[r2SCAN+rVV10, Reuss's bound at 300 K] cubic tin monotelluride: r2SCAN+rVV10 bulk modulus (Reuss average) at 300 K = 42.7 GPa; vs observed: bulk modulus = 42 GPa (NaCl type, mean cation polyhedral modulus, equals crystal's by symmetry)
[r2SCAN+rVV10, Reuss's bound at 300 K] NaGaTe2 [I4/mcm, No. 140]: r2SCAN+rVV10 bulk modulus (Reuss average) at 300 K = 23.2 GPa
[r2SCAN+rVV10, Reuss's bound at 300 K] Mg3CdTe4 [P-4m2, No. 115]: r2SCAN+rVV10 bulk modulus (Reuss average) at 300 K = 38.8 GPa
[r2SCAN+rVV10, Reuss's bound at 300 K] Te4O9 [R-3, No. 148]: r2SCAN+rVV10 bulk modulus (Reuss average) at 300 K = 39.5 GPa
[r2SCAN+rVV10, Reuss's bound at 300 K] La2InTe [Cmcm, No. 63]: r2SCAN+rVV10 bulk modulus (Reuss average) at 300 K = 53.2 GPa
[r2SCAN+rVV10, Reuss's bound at 300 K] CdIn4Sb4S [R3m, No. 160]: r2SCAN+rVV10 bulk modulus (Reuss average) at 300 K = 45.9 GPa
[r2SCAN+rVV10, Reuss's bound at 300 K] K6ZnBi5 [Pmmn]: r2SCAN+rVV10 bulk modulus (Reuss average) at 300 K = 14.2 GPa
[r2SCAN+rVV10, Reuss's bound at 300 K] sulvanite Cu3NbTe4 [P-43m]: r2SCAN+rVV10 bulk modulus (Reuss average) at 300 K = 36.3 GPa